Relaxed structures from a DFT study of these cases:
- C on O's site with added H near the interface of amorphous Al2O3 on amorphous InGa3Zn2O8
- C on O's site near the interface of amorphous Al2O3 on amorphous InGa3Zn2O8

They can include metastable forms and reference structures, such as a clean host or a free molecule. Learned potentials proposed many of the starting structures, and made any amorphous part.

A periodic cell (Al52CGa30HIn10O157Zn20, charge +3), relaxed in HSE06:
271
Lattice="11 0 0 0 11 0 0 0 25.3497" pbc="T T T"
O 7.836 9.34 0.191
O 5.427 7.147 0.345
O 0.247 9.856 0.315
Ga 8.273 4.081 0.36
In 2.484 3.841 0.529
Zn 7.5 0.247 0.67
Zn 3.562 0.582 0.651
Ga 9.543 9.053 0.935
Ga 5.474 5.247 0.953
Ga 3.377 7.317 1.002
O 5.877 3.179 1.198
O 3.632 5.444 1.151
O 8.929 5.586 1.166
O 1.469 7.693 1.176
In 10.976 6.182 1.29
O 8.92 2.907 1.616
O 3.011 2.201 1.68
Zn 10.863 2.819 1.716
O 3.262 10.033 1.739
O 0.317 0.954 1.771
Zn 1.412 9.647 1.917
O 8.948 10.526 2.115
O 6.239 0.337 2.174
O 0.761 4.418 2.305
O 9.854 7.798 2.34
Ga 6.036 2.078 2.628
O 5.969 5.572 2.748
Zn 8.276 6.421 2.828
O 3.945 7.764 2.756
O 7.196 8.011 2.967
Ga 10.245 0.329 3.164
Zn 8.667 3.625 3.365
Ga 5.609 7.322 3.449
Ga 3.861 9.813 3.449
In 7.27 10.001 3.441
Ga 2.857 1.974 3.474
O 0.363 9.814 3.611
O 0.924 6.697 3.815
O 4.659 2.568 3.856
Zn 4.809 4.608 3.937
O 7.247 2.409 3.979
Ga 1.26 4.787 4.046
Ga 10.7 8.056 3.97
O 2.936 0.31 4.148
O 9.955 1.843 4.246
O 8.669 5.233 4.333
Zn 2.771 7.095 4.296
O 5.434 9.606 4.363
O 1.748 2.917 4.546
O 3.086 5.186 4.618
O 8.648 10.649 4.894
O 2.976 8.851 5.033
Zn 1.636 10.296 5.09
Ga 8.292 1.478 5.247
O 5.188 7.137 5.25
Ga 5.519 2.446 5.549
O 5.939 4.262 5.645
O 10.004 7.984 5.633
Zn 10.72 2.87 5.795
O 0.487 4.687 5.768
Ga 4.623 8.777 6.011
O 6.629 1.092 6.108
In 7.843 4.951 6.259
O 8.748 2.846 6.505
In 2.435 3.864 6.47
Zn 4.845 5.784 6.552
Zn 10.717 6.294 6.593
O 4.072 2.454 6.715
In 9.065 9.529 6.658
O 0.616 10.325 6.665
O 4.556 10.377 6.994
O 7.087 9.11 7.248
O 0.985 2.43 7.326
Ga 6.325 10.776 7.42
O 1.238 7.111 7.469
O 9.176 5.729 7.554
Zn 1.642 0.608 7.651
O 3.489 5.114 7.706
O 6.329 5.929 7.813
Ga 0.845 8.816 7.753
O 4.256 7.985 7.854
O 8.812 0.249 7.987
Ga 4.485 1.94 8.416
In 8.079 2.195 8.496
O 10.101 8.969 8.488
Zn 2.801 6.717 8.585
O 6.15 1.17 8.702
Ga 3.897 9.748 8.684
O 3.191 0.748 8.853
In 6.223 7.789 8.87
O 2.071 9.492 8.899
Ga 0.405 2.693 9.07
Ga 5.663 4.801 9.193
O 7.264 3.93 9.274
Zn 8.913 5.09 9.359
O 9.736 3.193 9.512
O 0.278 0.86 9.594
O 5.538 9.693 9.605
Ga 9.653 10.89 9.642
O 4.534 3.316 9.651
O 1.599 3.922 9.703
Ga 9.57 7.951 9.921
O 7.842 7.391 10.149
O 5.121 6.235 10.227
Zn 1.904 0.05 10.293
O 10.224 6.318 10.373
O 8.325 0.982 10.508
Zn 6.383 0.225 10.552
O 2.321 6.871 10.631
Ga 3.033 3.287 10.698
O 9.921 9.527 10.963
In 0.874 5.366 11.144
O 2.982 9.862 11.302
O 2.483 1.713 11.457
In 9.302 2.567 11.595
H 6.202 3.837 11.845
Ga 4.154 6.138 11.772
Ga 2.265 8.322 11.816
Zn 8.164 6.47 11.901
O 3.107 4.596 11.998
O 8.613 4.582 11.959
O 0.202 3.491 12.082
O 5.485 0.738 12.16
Zn 3.705 0.207 12.462
Ga 1.153 1.7 12.785
Ga 9.993 9.309 12.804
O 10.391 1.119 12.852
C 6.154 4.115 12.907
O 5.626 5.465 12.934
O 3.58 7.529 12.909
O 0.718 8.469 12.945
O 8.428 8.196 12.963
O 0.698 5.807 13.242
O 2.085 0.259 13.587
O 8.033 2.177 13.569
O 5.28 3.195 13.555
Al 8.066 4.146 13.607
Ga 6.252 1.445 13.665
Zn 3.515 3.909 13.815
Al 0.317 4.197 13.781
O 1.64 2.972 14.06
Al 0.769 7.222 14.236
Ga 7.272 8.916 14.225
O 7.749 5.855 14.328
O 9.689 4.128 14.416
O 9.69 10.128 14.444
O 6.754 10.617 14.395
Ga 9.467 1.099 14.555
Al 5.928 6.006 14.672
Al 3.763 7.647 14.726
O 5.723 7.828 14.768
O 4.139 5.789 14.959
O 10.361 7.582 15.226
O 3.497 9.457 15.17
Al 2.166 10.651 15.189
O 2.122 7.042 15.294
O 5.413 1.387 15.436
Al 8.843 6.712 15.44
O 10.676 2.129 15.794
O 0.838 4.508 15.833
Al 1.461 2.741 15.906
O 3.243 3.609 15.865
O 8.003 8.246 15.902
Al 2.644 5.404 15.98
Al 10.114 9.234 15.972
O 0.824 9.855 16.025
O 8.407 0.657 16.06
O 2.524 1.198 16.119
Al 6.643 0.248 16.152
Al 9.952 3.875 16.185
Al 4.107 2.147 16.268
O 7.991 3.294 16.361
O 6.389 5.98 16.473
O 9.16 5.516 16.688
Al 6.255 7.861 16.732
Al 4.155 9.48 16.824
O 5.871 9.802 16.909
O 4.295 7.738 17.031
Al 7.536 4.811 17.052
Al 8.374 1.856 17.385
O 2.79 5.551 17.73
O 2.949 10.299 17.721
O 6.757 1.272 17.786
Al 1.198 9.66 17.785
O 1.478 2.765 17.878
O 10.245 9.194 17.907
O 4.189 1.938 18.012
O 9.877 3.368 18.02
Al 2.584 1.066 18.246
O 1.543 7.981 18.266
Al 3.217 7.232 18.434
O 6.769 7.961 18.422
O 0.86 0.308 18.462
O 9.387 0.964 18.531
Al 1.619 4.485 18.521
Al 10.888 1.94 18.578
O 0.242 5.562 18.562
O 7.674 4.886 18.792
Al 9.569 4.988 18.938
Al 5.582 1.509 19.035
Al 10.95 7.314 18.96
O 9.194 6.846 19.18
Al 9.46 10.329 19.183
Al 7.46 6.639 19.311
Al 6.171 9.38 19.427
O 4.42 8.74 19.523
O 5.34 10.976 19.829
O 7.888 9.989 19.861
O 2.789 0.828 20.006
O 3.532 6.517 20.023
O 0.349 1.941 20.269
O 6.234 2.676 20.3
O 1.95 4.17 20.253
O 6.062 6.14 20.276
Al 1.062 0.168 20.41
O 1.979 9.563 20.515
Al 3.68 10.271 20.475
O 9.84 4.678 20.657
O 0.329 7.337 20.68
O 10.411 10.347 20.659
Al 6.057 4.465 20.823
Al 4.886 7.474 20.916
Al 2.959 5.341 21.117
O 6.343 8.581 21.143
Al 1.263 2.904 21.344
O 4.383 4.353 21.539
Al 0.098 5.765 21.586
Al 1.735 8.11 21.598
Al 7.66 9.632 21.614
Al 6.882 1.822 21.777
O 3.548 8.255 21.961
O 8.519 2.377 22.129
O 7.283 4.737 22.129
O 1.81 6.148 22.146
O 0.992 0.372 22.21
Al 9.045 4.233 22.194
O 6.873 0.103 22.346
O 3.943 10.914 22.317
O 2.611 2.41 22.433
O 0.28 3.884 22.443
Al 10.621 10.201 22.504
O 9.061 9.105 22.598
Al 4.126 3.183 22.82
O 9.771 5.991 22.772
O 5.145 6.56 22.846
O 5.707 2.425 22.928
Al 2.488 0.684 22.98
O 0.762 8.814 23.025
Al 6.614 5.8 23.405
Al 5.364 10.818 23.368
Al 9.285 7.52 23.492
Al 4.232 7.918 23.529
Al 8.938 1.852 23.779
O 7.603 7.16 23.926
O 5.488 9.15 23.947
O 10.083 0.53 23.958
O 9.33 3.664 24.118
Al 0.124 3.937 24.17
O 4.11 3.435 24.536
O 2.895 8.001 24.637
O 2.133 0.418 24.651
O 5.125 0.776 24.838
O 7.543 1.806 24.835
Al 5.754 2.488 24.833
O 6.66 4.7 24.841
Al 1.053 8.385 24.779
O 0.969 5.15 25.046
O 10.273 7.707 24.953
Al 6.624 8.233 24.971
O 0.611 2.551 25.125
Al 0.471 0.686 25.273

A periodic cell (Al52CGa30HIn10O157Zn20, charge +3), relaxed in HSE06:
271
Lattice="11 0 0 0 11 0 0 0 25.3497" pbc="T T T"
O 7.825 9.359 0.178
O 5.416 7.178 0.342
O 0.236 9.862 0.299
Ga 8.256 4.082 0.36
Zn 3.559 0.585 0.646
In 2.471 3.857 0.558
Zn 7.507 0.262 0.662
Ga 5.467 5.274 0.949
Ga 9.534 9.061 0.915
Ga 3.385 7.347 0.963
O 3.628 5.468 1.136
O 1.471 7.705 1.143
O 5.898 3.187 1.205
O 8.945 5.575 1.159
In 10.985 6.191 1.287
O 8.914 2.895 1.601
O 3.006 2.198 1.675
Zn 10.852 2.808 1.707
O 3.255 10.022 1.711
O 0.311 0.946 1.781
Zn 1.399 9.664 1.899
O 8.948 10.533 2.096
O 6.241 0.337 2.165
O 0.78 4.399 2.275
O 9.853 7.803 2.315
Ga 6.053 2.075 2.624
O 5.975 5.582 2.734
O 3.949 7.766 2.732
Zn 8.273 6.419 2.8
O 7.205 8.01 2.951
Ga 10.23 0.32 3.18
Zn 8.683 3.608 3.352
Ga 5.613 7.334 3.438
Ga 3.852 9.793 3.419
In 7.271 10 3.42
Ga 2.862 1.954 3.464
O 0.364 9.807 3.604
O 4.662 2.555 3.836
O 0.919 6.678 3.758
Zn 4.813 4.599 3.903
Ga 10.706 8.045 3.94
O 7.261 2.406 3.977
Ga 1.262 4.767 4.019
O 2.934 0.287 4.133
Zn 2.768 7.078 4.243
O 9.957 1.855 4.262
O 8.686 5.227 4.296
O 5.43 9.576 4.325
O 1.756 2.903 4.531
O 3.086 5.175 4.575
O 8.684 10.646 4.842
O 2.968 8.825 5.002
Zn 1.64 10.275 5.09
O 5.204 7.12 5.237
Ga 8.3 1.466 5.257
Ga 5.532 2.43 5.52
O 5.939 4.25 5.602
O 10.015 7.952 5.603
O 0.487 4.68 5.735
Zn 10.707 2.88 5.814
O 6.623 1.047 6.044
Ga 4.613 8.767 5.974
In 7.844 4.942 6.197
In 2.452 3.841 6.423
O 8.716 2.847 6.532
Zn 4.844 5.752 6.524
Zn 10.74 6.285 6.574
In 9.091 9.508 6.607
O 4.096 2.444 6.691
O 0.616 10.272 6.664
O 4.561 10.374 6.954
O 7.097 9.102 7.176
O 1.011 2.448 7.317
Ga 6.332 10.768 7.381
O 9.178 5.705 7.5
O 1.24 7.069 7.512
Zn 1.599 0.585 7.665
O 3.475 5.097 7.661
O 6.364 5.853 7.775
O 4.251 7.982 7.787
Ga 0.849 8.777 7.781
O 8.857 0.243 7.875
Ga 4.499 1.93 8.392
In 8.122 2.182 8.547
O 10.076 8.915 8.48
Zn 2.848 6.688 8.602
Ga 3.889 9.758 8.641
O 6.188 1.182 8.661
In 6.215 7.784 8.733
O 3.204 0.736 8.822
O 2.079 9.472 8.91
Ga 0.454 2.69 9.068
Ga 5.686 4.816 9.205
Zn 8.998 5.041 9.278
O 0.333 0.821 9.473
O 9.783 3.146 9.524
O 7.301 3.959 9.489
O 5.545 9.686 9.533
Ga 9.727 10.764 9.494
O 4.577 3.318 9.614
O 1.641 3.897 9.796
Ga 9.552 7.899 9.988
O 4.977 6.296 10.052
O 7.766 7.511 10.12
Zn 1.942 0.101 10.313
O 10.197 6.234 10.312
O 8.389 0.851 10.395
Zn 6.449 0.146 10.501
Ga 3.136 3.317 10.747
O 2.297 6.867 10.666
O 9.966 9.479 10.899
H 7.756 4.017 11.103
In 0.848 5.356 11.128
O 2.999 9.893 11.297
O 2.669 1.714 11.489
In 9.508 2.136 11.666
Ga 4.201 6.298 11.747
O 8.413 4.023 11.844
Ga 2.21 8.378 11.801
Zn 7.285 7.279 11.966
O 0.216 3.341 12.143
O 3.382 4.597 12.054
O 5.653 0.637 12.169
O 10.831 0.578 12.44
Zn 3.875 0.11 12.497
O 5.84 6.244 12.651
Ga 1.356 1.571 12.815
Ga 10.16 9.731 12.753
O 3.489 7.642 12.927
O 0.681 8.515 12.923
O 8.298 8.64 12.939
O 0.738 5.758 13.212
O 8.493 1.533 13.454
Ga 6.557 1.277 13.649
Al 8.226 4.298 13.565
O 2.342 0.251 13.709
Al 0.407 4.13 13.791
C 6.559 3.287 13.874
Zn 3.557 4.031 13.893
O 1.724 2.911 14.079
O 5.585 4.021 14.178
O 7.847 5.937 14.157
Al 0.77 7.233 14.168
O 9.749 4.066 14.347
Ga 7.262 9.012 14.381
Al 5.909 5.983 14.458
O 9.828 10.165 14.597
Al 3.762 7.719 14.73
O 6.65 10.66 14.652
O 4.084 5.868 14.842
O 5.717 7.854 14.848
Ga 9.472 0.977 14.894
O 10.382 7.577 15.211
O 2.088 7.101 15.293
O 3.613 9.48 15.316
Al 2.314 10.68 15.328
Al 8.847 6.737 15.4
O 5.374 1.487 15.596
O 10.714 2.109 15.811
O 0.82 4.495 15.775
Al 1.493 2.763 15.943
O 3.238 3.684 15.903
O 7.965 8.182 15.946
Al 2.639 5.487 15.977
Al 10.3 9.19 16.022
O 0.953 9.855 16.113
O 2.536 1.257 16.243
Al 9.948 3.86 16.156
O 8.351 0.625 16.303
O 8.068 3.246 16.318
O 6.384 5.856 16.309
Al 6.554 0.374 16.365
Al 4.102 2.244 16.4
O 9.156 5.494 16.594
Al 6.226 7.648 16.689
Al 7.544 4.765 16.975
O 4.322 7.687 17.045
Al 4.215 9.456 16.996
O 5.874 9.94 17.255
Al 8.374 1.929 17.539
O 2.781 5.577 17.731
O 2.977 10.342 17.793
O 6.731 1.464 17.936
O 1.447 2.823 17.913
O 10.306 9.169 17.945
Al 1.268 9.672 17.895
O 9.847 3.357 18.025
O 4.135 2.055 18.148
Al 2.58 1.102 18.307
O 1.573 7.965 18.287
O 6.72 7.857 18.367
O 0.86 0.343 18.496
O 0.223 5.563 18.537
Al 3.242 7.236 18.464
O 9.403 0.997 18.631
Al 10.896 1.969 18.629
Al 1.627 4.524 18.551
O 7.681 4.878 18.713
Al 9.557 4.988 18.94
Al 10.938 7.324 18.941
Al 5.514 1.563 19.15
O 9.184 6.836 19.161
Al 6.15 9.418 19.235
Al 9.466 10.332 19.182
Al 7.452 6.603 19.292
O 4.381 8.733 19.431
O 7.871 9.971 19.774
O 5.302 10.981 19.862
O 3.56 6.5 20.038
O 2.769 0.848 20.068
O 0.35 1.974 20.316
O 1.945 4.221 20.286
O 6.073 6.111 20.283
Al 1.041 0.196 20.442
O 6.194 2.715 20.387
O 1.94 9.574 20.467
Al 3.668 10.262 20.495
O 9.817 4.681 20.661
O 0.311 7.337 20.662
O 10.39 10.365 20.672
Al 6.01 4.474 20.899
Al 4.905 7.492 20.868
O 6.317 8.597 21.051
Al 2.956 5.38 21.169
Al 1.272 2.945 21.368
Al 7.62 9.643 21.536
O 4.349 4.371 21.614
Al 0.086 5.78 21.593
Al 1.705 8.131 21.576
Al 6.879 1.844 21.818
O 3.549 8.326 21.89
O 8.515 2.402 22.14
O 0.975 0.359 22.235
Al 9.016 4.268 22.208
O 7.255 4.751 22.174
O 1.8 6.218 22.161
O 6.864 0.114 22.32
O 3.925 10.93 22.342
O 2.587 2.421 22.468
O 0.299 3.945 22.453
Al 10.58 10.209 22.507
O 9.015 9.118 22.561
O 9.742 6.016 22.758
O 5.123 6.602 22.823
Al 4.104 3.177 22.867
Al 2.467 0.69 22.995
O 5.687 2.42 22.965
O 0.731 8.821 23.004
Al 6.581 5.837 23.422
Al 5.364 10.847 23.363
Al 9.256 7.548 23.473
Al 4.211 7.977 23.471
Al 8.942 1.874 23.784
O 7.581 7.186 23.925
O 5.481 9.173 23.92
O 10.061 0.532 23.961
O 9.326 3.688 24.115
Al 0.119 3.953 24.178
O 4.099 3.428 24.577
O 2.886 8.03 24.593
O 2.121 0.428 24.665
O 7.541 1.827 24.831
Al 1.038 8.394 24.757
O 5.136 0.77 24.859
Al 5.745 2.485 24.858
O 6.644 4.734 24.854
O 10.254 7.722 24.93
O 0.973 5.162 25.044
Al 6.604 8.265 24.959
O 0.584 2.553 25.119
Al 0.456 0.689 25.276

A periodic cell (Al52CGa30HIn10O157Zn20, charge +2, net moment 1 μB), relaxed in HSE06:
271
Lattice="11 0 0 0 11 0 0 0 25.3497" pbc="T T T"
Ga 8.371 3.9 0.201
O 7.857 9.378 0.18
O 0.235 9.931 0.239
In 2.524 3.915 0.347
Zn 3.591 0.713 0.643
Zn 7.477 0.317 0.679
O 5.896 7.14 0.799
Ga 5.531 5.122 0.896
Ga 9.554 9.093 0.908
O 3.695 5.506 1.038
Ga 3.169 7.295 1.049
O 8.886 5.471 1.136
O 5.776 3.152 1.168
In 10.875 6.186 1.154
O 1.372 7.75 1.193
O 2.953 2.344 1.635
O 8.991 2.818 1.57
Zn 10.949 2.918 1.631
O 0.314 1.008 1.704
O 3.24 10.141 1.705
Zn 1.374 9.867 1.857
O 8.917 10.541 2.116
O 6.25 0.382 2.2
O 0.685 4.559 2.311
O 9.822 7.797 2.321
Ga 5.961 2.119 2.637
O 5.97 5.447 2.745
Ga 5.677 7.293 2.667
O 3.93 7.799 2.706
Zn 8.314 6.395 2.806
Ga 10.199 0.435 3.077
Zn 8.678 3.552 3.273
O 7.212 7.966 3.283
Ga 2.787 2.129 3.427
Ga 3.79 9.965 3.416
O 0.298 9.907 3.546
In 7.251 10.002 3.459
O 4.598 2.639 3.865
Ga 10.729 8.12 3.922
O 7.154 2.462 4.03
Zn 4.805 4.727 4.046
Ga 1.195 4.938 4.04
O 1.03 6.843 3.951
O 2.826 0.458 4.089
O 9.838 1.869 4.221
O 8.709 5.154 4.26
O 5.364 9.888 4.366
O 1.601 2.983 4.495
Zn 2.943 7.139 4.46
O 3.033 5.157 4.635
O 2.914 9.045 4.928
O 8.565 10.686 4.936
Zn 1.527 10.426 5.026
Ga 8.175 1.479 5.274
Ga 5.459 2.46 5.549
O 4.808 7.218 5.504
O 9.979 8.057 5.585
Zn 10.684 2.888 5.686
O 5.875 4.299 5.769
O 0.39 4.749 5.758
Ga 4.615 8.982 5.82
In 7.857 4.875 6.121
O 6.512 1.075 6.19
In 2.326 3.849 6.415
O 8.659 2.833 6.531
Zn 10.666 6.396 6.535
O 0.53 10.408 6.626
O 3.976 2.412 6.68
In 9.08 9.598 6.659
Zn 4.747 5.819 6.763
O 0.84 2.39 7.242
O 7.073 9.14 7.192
O 4.478 10.065 7.296
O 9.054 5.805 7.459
O 1.194 7.219 7.47
Zn 1.728 0.649 7.602
Ga 6.208 10.754 7.588
O 3.28 5.072 7.725
Ga 0.858 8.936 7.726
O 8.712 0.218 8.082
O 6.202 5.923 8.058
Ga 4.429 2.089 8.42
In 7.981 2.176 8.518
O 10.128 8.999 8.51
O 6.03 1.249 8.747
Zn 2.496 6.513 8.732
O 2.139 9.853 8.682
In 6.413 7.88 8.757
Ga 0.262 2.603 8.994
O 4.205 7.629 8.975
O 2.859 1.426 9.053
Zn 8.908 5.042 9.21
Ga 3.899 9.413 9.155
Ga 5.709 4.784 9.439
O 9.626 3.156 9.505
O 7.275 3.907 9.476
O 5.705 9.786 9.598
O 0.163 0.852 9.716
O 4.474 3.42 9.717
O 1.357 3.893 9.667
Ga 9.578 10.879 9.738
Ga 9.645 7.954 9.933
H 4.62 6.78 10.095
O 7.868 7.553 10.154
Zn 1.868 0.082 10.275
O 10.062 6.224 10.396
Ga 2.8 3.08 10.474
O 8.232 0.957 10.574
O 1.87 6.846 10.611
Zn 6.391 0.228 10.697
O 5.083 6.06 10.678
O 10.005 9.499 11.023
O 3.016 9.643 11.121
In 0.692 5.201 11.27
O 2.325 1.633 11.572
In 9.025 2.614 11.674
Zn 8.379 6.466 11.784
O 2.697 4.391 11.901
Ga 2.255 8.111 11.867
O 5.183 0.866 12.036
O 10.947 3.342 12.184
O 8.416 4.659 12.18
Ga 4.121 5.58 12.204
Zn 3.527 0.06 12.444
Ga 0.874 1.523 12.745
O 3.597 7.247 12.901
Ga 10.074 9.222 12.871
O 10.112 1.021 13.004
C 5.169 4.094 13.048
O 8.667 7.963 12.998
Ga 5.831 2.15 13.141
O 0.741 8.286 13.061
O 7.628 2.465 13.301
O 0.401 5.62 13.364
O 1.829 10.97 13.432
Zn 3.224 3.369 13.559
Al 7.999 4.218 13.827
O 6.126 4.587 13.838
O 6.85 10.227 13.785
Al 0.136 4.001 13.965
O 1.428 2.693 14.062
Ga 7.377 8.566 14.156
Al 0.636 7.021 14.364
O 9.834 9.964 14.562
O 9.539 3.714 14.671
Al 3.799 7.478 14.721
Ga 9.647 0.846 14.802
O 7.828 5.733 14.819
O 5.899 7.605 14.911
O 5.526 1.583 14.986
O 3.425 9.281 15.002
Al 2.055 10.475 15.085
Al 6.531 0.102 15.234
O 4.25 5.807 15.184
O 2.125 6.826 15.213
Al 6.02 5.724 15.343
O 3.3 3.465 15.568
O 10.368 7.301 15.565
O 0.874 4.288 15.812
O 8.132 0.563 15.887
Al 1.579 2.514 15.898
Al 2.658 5.199 15.862
O 2.43 0.949 15.989
Al 8.761 6.583 16.032
O 8.204 8.369 15.972
O 10.717 1.848 16.061
Al 10.106 9.011 16.092
O 0.821 9.676 16.071
Al 4.863 2.804 16.156
O 5.822 9.909 16.346
O 5.971 4.166 16.417
Al 9.9 3.527 16.471
Al 4.173 9.465 16.61
Al 6.441 8.203 16.752
O 9.143 5.14 17.005
O 8.224 2.897 17.102
O 6.95 6.42 17.087
O 4.372 7.795 17.087
Al 7.422 4.456 17.381
Al 8.093 1.237 17.54
O 4.484 1.993 17.634
O 2.712 5.377 17.606
O 3.08 10.242 17.628
O 1.747 2.594 17.771
Al 1.361 9.66 17.773
Al 2.873 1.061 17.898
O 10.319 9.133 18.045
Al 3.104 7.044 18.138
O 10.531 3.483 18.227
O 1.601 7.989 18.208
O 6.656 0.611 18.313
Al 1.369 4.367 18.371
O 6.935 8.574 18.419
O 9.515 0.802 18.48
Al 0.093 1.798 18.498
O 1.077 0.229 18.559
O 0.289 5.751 18.604
Al 9.62 5.093 18.925
Al 7.396 6.885 18.919
Al 10.943 7.455 18.919
O 9.156 6.924 18.962
O 7.617 4.867 19.089
Al 5.289 1.594 19.198
Al 9.59 10.238 19.331
Al 6.502 10.086 19.381
O 3.569 0.973 19.639
O 4.869 9.384 19.699
O 3.626 6.828 19.782
O 6.088 2.967 20.106
O 2.053 4.258 20.071
O 6.114 6.513 20.096
O 0.635 1.907 20.216
O 8.092 10.051 20.202
Al 1.125 0.166 20.459
Al 6.279 4.758 20.511
O 5.877 0.513 20.611
O 9.885 4.755 20.65
O 0.317 7.538 20.643
O 2.253 9.766 20.576
Al 5.04 7.873 20.682
O 10.586 10.329 20.736
Al 3.919 10.521 20.665
Al 3.077 5.533 20.82
Al 1.438 3.044 21.229
O 4.509 4.663 21.415
Al 6.689 1.881 21.46
Al 0.163 5.855 21.497
Al 1.85 8.174 21.528
O 6.358 8.624 21.675
O 1.906 6.27 21.899
O 3.698 8.176 21.923
Al 7.73 9.6 21.884
O 8.363 2.368 21.956
O 7.299 4.904 22.02
Al 8.989 4.243 22.126
O 1.132 0.419 22.248
O 2.808 2.464 22.24
O 0.511 3.989 22.353
O 4.036 10.948 22.465
Al 4.248 3.411 22.643
Al 10.745 10.203 22.56
O 9.922 6.051 22.745
O 9.226 9.083 22.681
O 5.731 2.474 22.823
O 7.223 0.097 22.859
Al 2.598 0.837 23.028
O 0.919 8.85 23.019
Al 8.535 1.366 23.437
Al 6.671 5.764 23.439
Al 9.355 7.495 23.487
Al 4.258 7.915 23.544
Al 5.49 10.784 23.506
O 5.12 6.435 23.583
O 10.053 0.512 23.822
O 9.334 3.806 23.922
Al 0.096 4.003 24.026
O 7.696 7.112 23.962
O 5.431 9.143 24.19
O 4.13 3.496 24.401
O 2.147 0.577 24.674
Al 5.789 2.581 24.728
O 2.91 8.021 24.682
O 7.598 1.918 24.842
O 6.701 4.546 24.792
Al 1.081 8.431 24.768
O 5.192 0.857 24.878
O 0.571 2.634 25.043
O 0.977 5.186 24.972
O 10.315 7.728 24.959
Al 6.7 8.18 24.977
Al 0.426 0.792 25.168
